formula	space group	method	flat-lens zone efficiency η under 365 nm illumination [%]
triclinic Ca5Bi3Ti3Ta5O28	P1, triclinic	Meep, on r2SCAN with the gap of HSE06	73
Li2Ti4O9	P21/m	Meep, on r2SCAN with the gap of HSE06	73
trigonal Li2Bi2Nb2O9	P-3c1, trigonal	Meep, on r2SCAN with the gap of HSE06	76
orthorhombic CaTaNbO6	Pna2_1, orthorhombic	Meep, on r2SCAN with the gap of HSE06	76
tetragonal LiCaTiTaO6	P4_2/n, tetragonal	Meep, on r2SCAN with the gap of HSE06	84